Simulation summary

Q: What does revTPSS give for rhombohedral ruthenium iridium sulfide RuIr3S8 (R-3)?
A: The near-Fermi-level density of states (DOS, window half-width ≈ 0.4 eV) is 0.609 states/eV per atom.

Q: What does r2SCAN give for the neutral N vacancy (next to 1 Cr and 5 Nb) in tetragonal niobium chromium ruthenium nitride Nb2CrRuN2 (P4mm) (24-atom supercell)?
A: The near-Fermi-level density of states (DOS, window half-width ≈ 0.4 eV) is 0.546 states/eV per atom, the spin polarisation of the electronic states near the Fermi level is 27.24 %, the net spin magnetisation per cell is 6.373 μB and the max. atomic spin moment ms is 2.522 μB.

Task: estimate the r2SCAN result for tetragonal CrTi3C2N2 (P4mm).
Answer: near-Fermi-level density of states (DOS, window half-width ≈ 0.4 eV) 0.225 states/eV per atom and max. atomic spin moment ms 2.467 μB

Q: What does vdW-DF-cx give for a neutral Zr vacancy in Zr2PtGe2 (P4/mbm) (30-atom cell) (remark: doubtful: the average over energy may be far from the value at the Fermi level itself, and can even change the other way)?
A: The near-Fermi-level density of states (DOS, window half-width ≈ 0.4 eV) is 0.482 states/eV per atom.

Q: What does r2SCAN give for a neutral Pt-on-Sn antisite in Pt7Sn (Fm-3m) (32-atom cell)?
A: The near-Fermi-level density of states (DOS, window half-width ≈ 0.4 eV) is 1.107 states/eV per atom.

Task: estimate the r2SCAN result for neutral antisite vanadium on the Hf sublattice in trigonal hafnium vanadium gallium nitride HfV3Ga2N2 (P3m1) (32-atom supercell).
Answer: near-Fermi-level density of states (DOS, window half-width ≈ 0.4 eV) 0.675 states/eV per atom

Q: What does PBEsol give for a Sb-on-P substitution (site 3 of 5) in orthorhombic Nb8As3P5 (Pmm2) (x_Sb = 20%)?
A: The near-Fermi-level density of states (DOS, window half-width ≈ 0.4 eV) is 0.331 states/eV per atom.

Task: estimate the vdW-DF2 result for the neutral Al vacancy (next to 11 Al and 1 In) in tetragonal InAl8 intermetallic (I4/mmm) (27-atom supercell) (remark: doubtful).
Answer: near-Fermi-level density of states (DOS, window half-width ≈ 0.4 eV) 0.413 states/eV per atom